Task: estimate the r2SCAN on HSE06 geometries result for a nearest-neighbor Fe_Ga–P_N pair in wurtzite GaN (charge +1, spin 2, about C3v symmetry, nucleus: Ga with 4 N at 1.94 to 1.99 Å, 4.76 Å from the atom with the most spin) (remark: may be spin-contaminated; the isotropic part lacks core polarization; in a test radical the isotropic part was over 25% off the all-electron value).
Answer: isotropic ⁶⁹Ga hyperfine coupling a 0.91 MHz and axial ⁶⁹Ga hyperfine coupling b (A∥ = a + 2b) 0.40 MHz